| Crystal | Space group | Functional | Result |
|---|---|---|---|
| alpha-trizinc divanadate | - | r²SCAN+rVV10 | heat of formation -2.20 eV per atom |
| trigonal InGeTe$_{3}$ | P-31m, No. 162 | vdW-DF-cx | volume per atom 31.0 Å³ per atom |